{"formula": "Pb2SeCl2", "sg": "P-3m1", "xc": "r2SCAN+rVV10", "heat of formation [eV per atom]": -1.1}
{"formula": "SbAsTe2I2", "sg": "Cm", "xc": "r2SCAN+rVV10", "V/N [A^3/atom]": 35}
{"formula": "Cs3InCl6", "sg": "P2_1/c", "xc": "r2SCAN+rVV10", "V/N [A^3/atom]": 36}
{"formula": "LiFe2SbO6", "sg": "Pnn2", "xc": "r2SCAN+U", "max. atomic moment [Bohr magnetons]": 3.96, "magnetic polarization J [T]": 0.00, "energetic preference for ferromagnetism over the lowest-lying alternative ordering [meV per magnetic atom]": -50}
{"formula": "ordered CuI0.5Cl0.5", "sg": "P-4m2", "xc": "hybrid DFT (HSE06)", "theoretical smallest direct gap [eV]": 2.33}
{"formula": "HfAuAl", "sg": "P3m1", "xc": "DFT (r2SCAN)", "V/N [A^3/atom]": 19}
{"formula": "LiH5TeO6", "sg": "P1", "xc": "r2SCAN+rVV10", "V/N [A^3/atom]": 9}
{"formula": "NaAuTe", "sg": "P6_3/mmc", "xc": "HSE06+D3", "net magnetization [Bohr magnetons per atom]": 0.0}
{"formula": "ordered Rb1.5Na0.5I", "sg": "P-3m1", "xc": "r2SCAN+rVV10", "V/N [A^3/atom]": 56}
{"formula": "BaGdF5", "sg": "C2/c", "xc": "DFT (PBE)", "calculated density [g/cm^3]": 4.85, "energy relative to the most stable decomposition products [meV/atom]": 74, "E_coh [eV per atom]": 5.55}
{"formula": "Na6OTe2", "sg": "Fm-3m", "xc": "r2SCAN+rVV10", "net magnetization [Bohr magnetons per atom]": 0.0}
{"formula": "Na2ZnGeO4", "sg": "I-4", "xc": "r2SCAN+rVV10", "net magnetization [Bohr magnetons per atom]": 0.0}